Q: What does HSE06 give for O vacancy decorated with 2 F atoms near the amorphous SiO2/amorphous InGaZnO4 interface (z = 2.2 Å into amorphous InGaZnO4, with z = 0 at interface 1) (remark: one site in one model; a lower structure may be missing; not checked against measurements)?
A: The passivation reaction energy (negative if exothermic) exchanging atoms with F2 molecules (Fermi level at mid-gap of amorphous InGaZnO4) is -5.05 eV and the passivation reaction energy (negative if exothermic) from 2 HF, releasing H2 (Fermi level at mid-gap of amorphous InGaZnO4) is 0.76 eV.